RbSr2PuBr8 (P2/m); r2SCAN+rVV10; average electron effective mass 39.00 m_e
C6H6N4O4 (Cc); r2SCAN+rVV10; average electron effective mass 4.10 m_e
CaUTaO6 (P-31c); r2SCAN+U; average electron effective mass 6.30 m_e
YGaPo2 (R-3m); r2SCAN+rVV10; average electron effective mass 0.45 m_e
Gd2SiAt2 (P-3m1); r2SCAN+rVV10; average electron effective mass 0.39 m_e
Mn(SCN)2 (C2/m); r2SCAN+rVV10; average electron effective mass 1.90 m_e
AgZn2WO6 (P1); r²SCAN; average electron effective mass 9.50 m_e
CsLi4NbO5 (P-1); r²SCAN; average electron effective mass 2.60 m_e
Li2ReH9 (Cm); r²SCAN; average electron effective mass 2.30 m_e
AgNbO3 (Pbcm); r²SCAN; average electron effective mass 0.64 m_e
CsK2CuS2 (Pnnm); r2SCAN+rVV10; average electron effective mass 0.52 m_e
K3GdNb2O8 (P-3m1); r²SCAN; average electron effective mass 1.10 m_e
K4Sr2SnP4 (Cc); r2SCAN+rVV10; average electron effective mass 0.33 m_e
LiTlTcBr6 (P-31c); r2SCAN+rVV10; average electron effective mass 5.30 m_e
(NH4)2PO3F (Pna2_1); r2SCAN+rVV10; average electron effective mass 0.54 m_e
RbLi2PbF5 (P4/mmm); r²SCAN; average electron effective mass 1.50 m_e
Cu2InGaTe2Se2 (C2); r2SCAN+rVV10; average electron effective mass 0.07 m_e
Fe2OsBr8 (C2/m); r2SCAN+U+rVV10; average electron effective mass 5.70 m_e
Y2Cu2O5 (C2/m); r²SCAN; average electron effective mass 4.40 m_e
La4PtO7 (C2/m); r²SCAN; average electron effective mass 0.42 m_e
HF (Cmcm); r2SCAN+rVV10; average electron effective mass 0.59 m_e
Na2CaPbF8 (Pmmm); r²SCAN; average electron effective mass 1.20 m_e
K6Be8O11 (P-1); r²SCAN; average electron effective mass 0.57 m_e
CuHPO3·2H2O (P2_12_12_1); r²SCAN; average electron effective mass 12.00 m_e